LiNbPtZn (F-43m) by PET-OMat-S (machine-learned potential) => K_0 143 GPa